Calculated properties

r²SCAN gives Ni5Ge3 (nickel germanide) (P63/mcm, hexagonal) a Δω = ω(compressed) − ω0 of the highest Raman-active mode at 1% linear compression of 14.3 cm^-1.